| compound | case | theory | remark | result |
|---|---|---|---|---|
| amorphous InGaZnO4 | Zn atom (bonded to 4 O; 3.15 Å from the defect) at an O vacancy (charge +2; the missing O was bonded to 2 In and 2 Zn; nearest metals Zn at 2.0 Å, In at 2.2 Å, In at 2.5 Å, Zn at 2.6 Å and Ga at 3.1 Å) | DFT (r2SCAN) | such values missed their lab check; a learned potential made the glass; includes a lasting rearrangement of the glass | C_Q (e²qQ/h) of ⁶⁷Zn 19.8 MHz; quadrupole asymmetry parameter η 0.24 |
| Rh(111) with an adatom | reaction Rh(hfac)2* + Hhfac(g) → Rh(hfac)3* + 0.5 H2(g) at the added Rh atom (originally bonded to 3 Rh), simulation cell with a 1.55 nm² cross-section parallel to the surface | r2SCAN+rVV10 | not checked against measurements; a state may be metastable; crowded by its periodic images; its electronic state is in doubt; r2SCAN+rVV10's magnetism here may be an artefact | reaction energy of the ligand uptake step -0.92 eV |